crystal & symmetry & system & functional & remark & result \\
\hline
Ca1 K2 O7 Ta2 & I4/mmm & - & LDA & - & calculated smallest valence-to-conduction band gap at the same k-point 2.394 eV \\
Cd3 Hg2 Te6 Zn1 & Cm & +3% biaxial strain parallel to (001) & PET-MAD-S 1.6 (machine-learned potential) & - & volume 35 Å3/atom \\
Al5 Co1 Ru1 Ta1 & Pmm2 & - & MACE-MPA-0 (machine-learned potential) & doubtful: it relaxed to a cell whose proportions differ from the given one's by over 8% & formation enthalpy -0.3 eV per atom \\
Hg1 S1 Sn1 Te1 & P4/mmm & - & PBEsol & - & formation enthalpy -0.1 eV per atom \\